Task: estimate the PBE+D3 result for the (110) facet of zinc-blende AlAs (18.1 Å film).
Answer: E_vac − E_CBM 4.28 eV
Experimentally, AlAs (F-43m) has an electron affinity of 3.5 eV (approximate value).

Q: What does HSE06 give for a sheet of CrBr2Cl?
A: The E_vac − E_CBM is 4.38 eV.

Q: What does rev-vdW-DF2 give for a 2D slab of Pt3S2Se6Sn (space group P2/m, #10) (1 layer)?
A: The E_vac − E_CBM is 4.66 eV.

Task: estimate the LDA result for the (100) facet of GeO4Si (space group Pmn21, #31) (8.3 Å film).
Answer: E_vac − E_CBM 5.81 eV

Q: What does r2SCAN+D4 give for a 2D slab of AlCl3 (space group C2/m, #12) (3 layers)?
A: The E_vac − E_CBM is 2.18 eV.

Task: estimate the LDA result for a neutral O vacancy in a sheet of ClCrO (24-atom cell).
Answer: E_vac − E_CBM 5.15 eV

Q: What does GGA-PBEsol give for the (11-20) facet of Mg3STe2 (space group P-3m1, #164) (4.0 Å film)?
A: The E_vac − E_CBM is 3.42 eV.

Q: What does GGA-PBE give for the (11-20) surface of Tl3Cl2I (space group P-6m2) (9.2 Å film)?
A: The E_vac − E_CBM is 2.75 eV.